Simulation summary

compound	space group	method	result
orthorhombic CeRhGe	Pnma, No. 62	DFT (r2SCAN)	average Ce Bader charge 1.41 e; average Rh Bader charge -0.99 e; average Ge Bader charge -0.42 e
LaRuGa3	Pm-3m	DFT (r2SCAN)	average La Bader charge 1.40 e; average Ru Bader charge -0.83 e; average Ga Bader charge -0.19 e
monoclinic NaTcF5	C2/c, No. 15	DFT (r2SCAN)	average Na Bader charge 0.92 e; average Tc Bader charge 2.44 e; average F Bader charge -0.67 e
monoclinic Tl3YbS3	P21/m, No. 11	r2SCAN+rVV10	average Tl Bader charge 0.53 e; average Yb Bader charge 1.84 e; average S Bader charge -1.14 e
rhombohedral ScTiAs2	R-3m, No. 166	DFT (r2SCAN)	average Sc Bader charge 1.63 e; average Ti Bader charge 1.51 e; average As Bader charge -1.57 e
tetragonal Mg2AgGa7	P-4m2, No. 115	DFT (r2SCAN)	average Mg Bader charge 1.51 e; average Ag Bader charge -0.56 e; average Ga Bader charge -0.35 e
rhombohedral Sc2GaN	R-3m, No. 166	DFT (r2SCAN)	average Sc Bader charge 1.63 e; average Ga Bader charge -1.28 e; average N Bader charge -1.97 e
Y2NiRh3Ge4	P-4m2	DFT (r2SCAN)	average Y Bader charge 1.76 e; average Ni Bader charge -0.21 e; average Rh Bader charge -0.74 e; average Ge Bader charge -0.28 e
monoclinic NaV2AsO8	C2/m, No. 12	DFT (r2SCAN)	average Na Bader charge 0.91 e; average V Bader charge 2.28 e; average As Bader charge 2.98 e; average O Bader charge -1.05 e
BaNiRhP2	I-4m2	DFT (r2SCAN)	average Ba Bader charge 1.32 e; average Ni Bader charge 0.17 e; average Rh Bader charge -0.25 e; average P Bader charge -0.62 e
Ca3Mg4Rh4	Immm	DFT (r2SCAN)	average Ca Bader charge 1.33 e; average Mg Bader charge 1.41 e; average Rh Bader charge -2.41 e
monoclinic KRh2O4	Pm, No. 6	DFT (r2SCAN)	average K Bader charge 0.87 e; average Rh Bader charge 1.47 e; average O Bader charge -0.95 e
monoclinic Ti2TaC2	C2/c, No. 15	DFT (r2SCAN)	average Ti Bader charge 1.48 e; average Ta Bader charge 1.19 e; average C Bader charge -2.08 e
triclinic C4H8Br4STe	P-1, No. 2	r2SCAN+rVV10	average C Bader charge -0.04 e; average H Bader charge 0.05 e; average Te Bader charge 1.39 e; average S Bader charge -0.03 e; average Br Bader charge -0.41 e
monoclinic Ti5WC6	C2/m, No. 12	DFT (r2SCAN)	average Ti Bader charge 1.78 e; average W Bader charge 1.82 e; average C Bader charge -1.79 e
Li10B14O25Cl2	F23	DFT (r2SCAN)	average Li Bader charge 0.91 e; average B Bader charge 2.43 e; average O Bader charge -1.65 e; average Cl Bader charge -0.89 e